Simulation summary

B2GP-PLYP-D3(BJ)//ωB97X-D3(BJ) run on gas-phase dissociative ionization e⁻ + Ir(iPr-amd)(CO) → Ir(CO) + iPr-amd⁺ (rearranged) + 2 e⁻, iPr-amd: N,N'-diisopropylacetamidinato (remark: not checked against measurements) finished: thermochemical threshold E_th(0 K) = 9.34 eV
r²SCAN+rVV10//rev-vdW-DF2 run on Al(N(CH₃)₂)3 + ScI₃ → Al(N(CH₃)₂)3I + ScI₂ (all species adsorbed, Al₃Sc(111), Al/Sc termination) (remark: this method puts whole depositions too far uphill) finished: reaction energy with each species adsorbed separately = 0.95 eV
PBE0-D3(BJ)/SMD//B3LYP-D4 run on aqueous cleavage of the Si-N bond of SiF3-NHSiH3 (a cluster model of silicon nitride) by NH2OH (by its O), associative attack at 1 molar etchant, with 3 more water molecules included explicitly (remark: this method missed its lab check) finished: free energy of the H-transfer transition state TS4 relative to the isolated reactants at 25 °C = 12.5 kJ/mol, ΔG of adduct intermediate IM4 with respect to the separate reactants at 25 °C = -10.9 kJ/mol, Gibbs free energy of the fifth intermediate (adduct) relative to the separated reactants at 25 °C = -35.2 kJ/mol, free energy of the sixth transition state (Si-N bond breaking) relative to the isolated reactants at 25 °C = -14.0 kJ/mol, G_rel of the product complex (25 °C, reference: infinitely separated reactants) = -37.8 kJ/mol
binary-encounter-Bethe (BEB) theory on Hartree-Fock orbitals with an ωB97M-V threshold run on gaseous Pd(allyl)F, name: (allyl)fluoropalladium (remark: not checked against measurements; Hartree-Fock's electronic state may differ from DFT's) finished: total electron-impact ionization cross section Q_ion(10 eV) = 0.0888 Å², total electron-impact ionization cross section Q_ion(12 eV) = 0.333 Å², total electron-impact ionization cross section Q_ion(15 eV) = 1.28 Å², total electron-impact ionization cross section Q_ion(20 eV) = 3.66 Å², total electron-impact ionization cross section Q_ion(30 eV) = 7.58 Å², total electron-impact ionization cross section Q_ion(50 eV) = 11.3 Å²
CCSD(T)//ωB97X-D3(BJ) run on the gas-phase dissociative ionization e⁻ + Al(EtCp) → Al + EtCp⁺ + 2 e⁻ (remark: not checked against measurements; a ground state's spin is unsure) finished: thermochemical threshold E_th(0 K) = 11.96 eV
CCSD(T)//ωB97X-D3(BJ) run on reaction TiBr₄(g) + SiH₂Cl₂(g) → Ti(SiHCl₂)Br₃(g) + HBr(g) (remark: not checked against measurements; its basis overbinds saddles with such heavy atoms, so the barrier is probably too low) finished: activation enthalpy at 298 K relative to the separated reactants on the singlet surface = 197.7 kJ/mol
DFT-r2SCAN run on TiTaN2 (I41/amd), Cu on Ti's site, an ordered alloy finished: net Bader charge of copper = 0.73 e, local magnetic moment on Cu = 0.0 Bohr magnetons, relaxation volume = 1.7 Å³, minimum Cu-N distance = 2.05 Å
r²SCAN-D4/SMD//B3LYP-D4 run on Si-O bond-breaking step in wet etching of Ti silicate by aqueous HF plus H₃O⁺ (cluster model Si(OH)₃-OTi(OH)₃), 3 additional explicit water molecules, 1 M preassociated etchant, associative pathway (remark: this method missed its lab check; includes the metal's uptake of water; the metal may hold too few waters; forms with a further bridge, which can be much lower, were left out) finished: Gibbs free energy of the third intermediate (adduct) relative to the separated reactants at 25 °C = 21.3 kJ/mol, ΔG(TS4) vs. separated reactants (Si-O breaks, H transfer, 25 °C) = 37.3 kJ/mol, G_rel of the product complex (25 °C, reference: infinitely separated reactants) = -0.4 kJ/mol
HSE06 on r²SCAN geometries run on amorphous 3:1:2 indium-gallium-zinc oxide, O atom (bonded to 1 In, 2 Ga and 1 Zn; 2.63 Å from the defect) at interstitial H (charge -1; as H on metal; nearest metals Zn at 1.7 Å, Ga at 1.8 Å, In at 2.6 Å, Ga at 3.2 Å and Zn at 3.2 Å) (remark: such values missed their lab check; a learned potential made the glass; usually not the lowest form at this charge; the sign means little, as η is near 1) finished: ¹⁷O C_Q = 3.24 MHz
transition-state theory on rev-vdW-DF2//r²SCAN+rVV10 (no better than guessing on published processes) run on bare Ru(0001) versus α-cristobalite SiO2(101) with 4.9 Cl per nm², initial uptake of tricarbonyl(trimethylenemethane)ruthenium after the inhibitor (dimethylamino)trimethylsilane (100 Pa; a layer with a one-molecule gap in each cell wherever it stays), at 10 Pa precursor (remark: this method missed its lab check on sticking probabilities; first steps on ideal surfaces, not a film's selectivity; this approach missed its lab check on selectivity; uptake on Ru(0001) may be too high) finished: log10 of the uptake rate on Ru(0001) over that on chlorinated cristobalite (150 °C) = 21.4, log10 of the uptake rate on Ru(0001) over that on chlorinated cristobalite (250 °C) = 17.9, log10 of the uptake rate on Ru(0001) over that on chlorinated cristobalite (350 °C) = 15.5
r²SCAN+rVV10//rev-vdW-DF2 run on HCHO adsorbed on Si-terminated IrSi(011) (axes b < a < c) (remark: the same calculation in rev-vdW-DF2 missed its lab check on binding energies) finished: free energy of adsorption with harmonic vibrational contributions at 200 °C and 10 Pa = -0.83 eV, free energy of adsorption with harmonic vibrational contributions at 300 °C and 10 Pa = -0.57 eV, free energy of adsorption with harmonic vibrational contributions at 400 °C and 10 Pa = -0.31 eV
DFT-PBEsol run on La3Al11 (Immm), r2SCAN structure, axes a < b < c finished: ballistic conductance per unit area across the (001) plane = 0.306 ×10¹⁵ S/m², ballistic conductance per unit area across the (100) plane = 0.302 ×10¹⁵ S/m², ballistic conductance per unit area across the (010) plane = 0.312 ×10¹⁵ S/m², ballistic conductance per unit area across the (110) plane = 0.305 ×10¹⁵ S/m², ballistic conductance per unit area across the (101) plane = 0.302 ×10¹⁵ S/m², ballistic conductance per unit area across the (011) plane = 0.317 ×10¹⁵ S/m²
DFT-HSE06 run on hexagonal YPdAl (P6̄2m, hexagonal), at the r2SCAN equilibrium geometry finished: ⟨v_F⟩ = 5.73 ×10⁵ m/s
r²SCAN+rVV10 run on amorphous SiO₂ network, one Cl2 molecule, transition state at a single cell's bottleneck: centre to nearest atom of the empty glass 2.13 Å, ring composition 9 Si and 9 O, shortest guest–glass separation Cl···O 2.70 Å (remark: a learned potential made the glass) finished: highest harmonic normal-mode frequency of the gas species with the glass network fixed = 550 cm⁻¹, harmonic vibrational frequency of the guest's 2nd highest mode with the glass atoms frozen = 240 cm⁻¹, 3rd highest harmonic vibrational wavenumber of the guest in the rigid glass = 190 cm⁻¹, 4th highest harmonic frequency from the guest-only partial Hessian = 160 cm⁻¹, 5th highest harmonic frequency from the guest-only partial Hessian = 110 cm⁻¹
r²SCAN-D4//ωB97X-D3(BJ) run on the gas-phase dissociative electron attachment e⁻ + MgH(tBu) → MgH + tBu⁻ (remark: not checked against measurements) finished: thermochemical threshold E_th(0 K) = 1.91 eV
a collision-limit estimate on ωB97M(2)//PBE0-D3(BJ) run on the gas-phase reaction Ti(NMe2)3 → Ti(NMe2)2 + NMe2 (remark: not checked against measurements) finished: maximum possible log10 k∞ at 200 °C, k∞ in s⁻¹ = -19.6, maximum possible log10 k∞ at 300 °C, k∞ in s⁻¹ = -12.8, maximum possible log10 k∞ at 400 °C, k∞ in s⁻¹ = -8.0
DFT-HSE06 run on GaN (gallium nitride), Ga vacancy adjacent to As at the N position, spin magnetic moments of 1 and 0 μB in charge states 0 and -1, respectively (remark: the same atoms are lower as another defect; it has rearranged away from the named sites; one vibration describes it poorly; one charge is never the lowest (negative U); such values missed their lab check) finished: Huang–Rhys factor on the q = 0 potential energy surface, starting from the q = -1 structure = 65, energy of the effective phonon mode at charge 0, 1D configuration coordinate for the 0/-1 transition = 24 meV, Huang–Rhys factor on the q = -1 potential energy surface, starting from the q = 0 structure = 37, energy of the effective phonon mode at charge -1, 1D configuration coordinate for the 0/-1 transition = 21 meV, full width at half maximum of the emission band at 0 K for hole capture at charge -1 = 0.30 eV
r²SCAN+rVV10 on rescaled rev-vdW-DF2 geometries run on Zr_Si in CoSi₂(111) (Si termination, depth 6.1 Å) (remark: the same calculation in rev-vdW-DF2 missed its lab check on pure metals; the thin clean slab is slightly more stable with its upper planes slid) finished: formation energy of substitutional Zr on the Si site (referenced to the elemental solids) = 0.75 eV
HSE06 ΔSCF on r²SCAN+rVV10 geometries run on clean (101̄0)-oriented AlN surface, C atom (in C5H7O2; bonded to 3 H and C; C-C 1.49 Å) of reacted acetylacetone (enol) (split into C5H7O2 (on Al and N) and H (on N)), areal coverage of 1.08 per square nanometer (remark: not checked against measurements; other products may be lower) finished: C 1s CLS (zero at C attached to 3 H and C in gas-phase acacH, with a heavy-atom bond length of 1.49 Å) = -1.72 eV
ωB97M-V//ωB97X-D3(BJ) run on gas-phase dissociative electron attachment e⁻ + MgMe(OH) → Mg(OH)⁻ + CH3 (remark: not checked against measurements) finished: thermochemical threshold E_th(0 K) = 1.66 eV
DFT-r2SCAN run on amorphous InGaZnO4 (cooled at 3 K/ps), Zn atom (neighbours O at 1.91, 1.92 and 1.96 Å; nearest metal In at 2.81 Å; 2.18 Å from the defect) at an O vacancy (charge +1; the missing O was bonded to 1 In, 1 Ga and 1 Zn; nearest metals In at 1.8 Å, Ga at 2.2 Å, Zn at 2.2 Å, Zn at 2.8 Å and Ga at 3.0 Å) (remark: not checked against measurements; a learned potential made the glass; it may ionize in a larger cell; the isotropic part lacks core polarization; this form is never the stable one in HSE06) finished: isotropic ⁶⁷Zn hyperfine coupling constant = 125 MHz, smallest-magnitude principal value of the ⁶⁷Zn hyperfine tensor = 117 MHz, principal value of A(⁶⁷Zn) with the second-largest magnitude = 119 MHz, largest-magnitude ⁶⁷Zn A-tensor principal component = 139 MHz
r²SCAN+rVV10 run on wurtzite GaN with Lu on 25% of the cation sites, stress-free, one quasi-random Ga36Lu12N48 cell finished: average Z*_Born(Ga) for directions perpendicular to c = 2.70 e, mean BEC of Ga along c = 2.78 e, average Z*_Born(Lu) for directions perpendicular to c = 2.84 e, mean BEC of Lu along c = 3.20 e, average Z*_Born(N) for directions perpendicular to c = -2.73 e, mean BEC of N along c = -2.89 e
PBEsol with a finer k-mesh on r²SCAN+rVV10 geometries run on a shorted capacitor of polar (Pca21) HfO2 (001) between Ta-ended TaN(111) electrodes, 8 cation planes thick, rock-salt TaN strained to fit the film, abrupt single-domain model, polarization counted from cubic fluorite (remark: the same calculation in HSE06 missed its lab check; an electrode reconstructed) finished: electron Schottky barrier height with polarization pointing away from the interface = 1.07 eV, electron SBH at the interface on the head side of the polarization vector = 1.69 eV, hole barrier height for polarization directed away from the interface = 3.35 eV, p-type Schottky barrier with polarisation pointing towards the interface = 2.73 eV
r²SCAN on r²SCAN+rVV10 geometries run on clean (110)-oriented RuAl surface, C atom (in C5CrO5; bonded to O and Cr, and to 2 Ru of the surface) of reacted Cr(CO)6 (split into C5CrO5 (on Al and Ru) and CO (on Al and Ru)), areal coverage of 1.00 per square nanometer (remark: other products may be lower) finished: ground-state partial charge on C from Bader analysis = 0.29 e, net Bader charge of the core-ionized carbon atom, core-hole charge included = -0.34 e, number of electrons gained by the adsorbate on core-hole formation from Bader analysis, which overestimates the charge transfer = 1.01
HISS run on an N vacancy near the interface of Si3N4 on the polar faces of GaN, 6.0 Å into the GaN from interface 2, the N face, (000-1), of GaN against Si3N4, at a site bonded to 4 Ga (remark: one site in one model; the same calculation in HSE06 missed its lab check) finished: ε(+3/+1) − E_VBM, GaN = 0.77 eV, ε(+1/0) − E_VBM, GaN = 3.53 eV, ε(0/-1) − E_VBM, GaN = 3.62 eV
optB88-vdW//rev-vdW-DF2 run on CH₃NH₂* dissociation to CH₃* and NH₂* on the silicon-terminated hexagonal MoSi₂(101̄1) surface (remark: not checked against measurements) finished: reaction energy with each species adsorbed separately = -1.05 eV
LAK with a full core hole on r²SCAN geometries run on amorphous 1:3:6 indium-gallium-zinc oxide, O atom (of a hydroxyl; neighbours Ga at 1.91 Å (which has 5 O), In at 2.23 Å (6 O), Zn at 2.24 Å (6 O); H at 0.994 Å; 0.99 Å from the defect) at interstitial H (charge +1; as a hydroxyl; nearest metals Ga at 2.3 Å, Zn at 2.5 Å, In at 2.6 Å, In at 2.9 Å and Ga at 2.9 Å) (remark: such values missed their lab check; a learned potential made the glass) finished: ΔE_onset (O K-edge XAS, relative to the same atom without the defect) = 2.07 eV, O K-edge XAS centroid shift vs. the same atom in the defect-free structure = 1.20 eV
r²SCAN on HSE06 geometries run on 4H-silicon carbide, Mg at the Si position, 4H polytype, charge +1, spin 3/2, on the quasi-cubic site of Si, about C3v symmetry, nucleus: C with 3 Si at 1.86 Å and 1 Mg at 2.16 Å, with the most spin, mean of 4 alike (remark: in a test radical the isotropic part was over 25% off the all-electron value) finished: isotropic HFCC for ¹³C = 20.8 MHz, dipolar ¹³C hyperfine coupling constant T (A∥ = a_iso + 2T) = 13.3 MHz
transition-state theory on CCSD(T)//PBE0-D3(BJ) with Lindemann falloff run on gas-phase reaction AlH2(acac) → AlH(CH3C(O)CHC(CH2)O) + H2, acac: acetylacetonate (remark: the same calculation in ωB97M-V missed its lab check on main-group rates) finished: log10 k(T, p) in s⁻¹ for T = 300 °C, p = 100 Pa, bath gas N₂ = -5.3
optB88-vdW//rev-vdW-DF2 run on Ta(NH)Cl5 adsorbed on N-terminated ε-TaN(10-11) (remark: the same calculation in rev-vdW-DF2 missed its lab check) finished: formation energy relative to Ta(s), HCl(g), NH₃(g) and H₂(g) = -9.06 eV
r²SCAN+rVV10 run on HfO₂:Si (6.25 cat%) in the monoclinic P21/c phase, -2% biaxial strain relative to the polar phase's (111) plane, lowest-energy orientation for this phase, one Hf₃₀Si₂O₆₄ SQS cell (remark: not checked against measurements; the monoclinic phase is strongly distorted) finished: smallest of the three pseudocubic lattice parameters = 4.990 Å, pseudocubic lattice parameter b_pc, with a_pc ≤ b_pc ≤ c_pc = 5.125 Å, largest pseudocubic lattice parameter = 5.343 Å
RPBE//rev-vdW-DF2 run on *C₂H₅ → *CH₃CH + *H over Ru(0001) finished: barrier height from the adsorbed reactant to the transition state = 0.28 eV